Calculated properties

## C DB with three Si nearest neighbours near the interface of SiO2/4H-SiC, polar faces, 1.0 Å inside 4H-SiC from interface 2, SiO2/4H-SiC on the (000-1) C face
TASK results
remark: one site in one model; the same calculation in HSE06 failed its lab check
thermodynamic charge-state transition energy (0/-1) measured from the valence band top of 4H-SiC: 1.34 eV